DFT results

r2SCAN+D3(BJ) run on Hg2MgO3 (space group #1) (remark: doubtful: the cell and its end members may not have kept one structure) finished: HgO–MgO mixing energy (P3221 endmembers as reference) = 136.4 meV per atom
LDA run on HgMg2O3 (space group #12) (remark: doubtful: it includes the strain energy of another functional's geometry) finished: HgO–MgO mixing energy (P3221 endmembers as reference) = 112.9 meV per atom